Calculated properties

Hf substituting for Zr (next to 4 Mg and 8 Zr) in MgZr4Zn (space group P4/mmm) (1 in 16) was studied in DFT (PBEsol), where its density of states within about 0.4 eV of the Fermi energy equals 0.968 states/eV per atom.
Within DFT (r2SCAN), the (110) surface of Cs2TcBr6 (space group Fm-3m) (3.7 Å film) is found to have a density of states within about 0.2 eV of the Fermi energy of 1.807 states/eV per atom.
Al₄Hf₂NbC₆ (space group R3̄m, No. 166) was studied in hybrid DFT (HSE06), where its density of states within about 0.4 eV of the Fermi energy equals 0.139 states/eV per atom.
Ce_Ac in AcIrH₆ (space group R3̄m, No. 166) (substitution level 1/4) was studied in hybrid DFT (HSE06) (remark: doubtful), where its calculated largest spacing between adjacent energy levels near the Fermi level equals 3.654 eV.
Within r²SCAN+SOC, the CeSi(010) surface (space group Pnma, No. 62) (3.8 Å slab) (remark: doubtful: it includes the strain energy of another functional's geometry) is found to have a surface energy per unit area of 0.89 J m⁻².
The (100) surface of Au2SnBi (space group Pmmn) (8.8 Å film) was studied in BLYP (remark: doubtful: it includes the strain energy of another functional's geometry), where its surface energy per unit area equals 0.30 J m⁻².
Within DFT-LDA, the (110) surface of LaZrPd2 (space group P4/mmm) (9.5 Å film) (remark: doubtful) is found to have a density of states within about 0.2 eV of the Fermi energy of 0.986 states/eV per atom.
Within DFT (r2SCAN), ordered Cs₀.₅Rb₁.₅K₀.₅Na₀.₅As (space group P3m1, No. 156) is found to have an E_f of -0.44 eV/atom.